DFT results

Q: What does r2SCAN give for the (100) face of PdAu2Zn6 [C2/m] (8.3 Å thick layer)?
A: The surface energy is 1.2 J/m^2.

Q: What does r2SCAN give for the (0001) face of MoPt3Ni3 [P63/m] (6.4 Å thick layer)?
A: The surface energy is 1.9 J/m^2.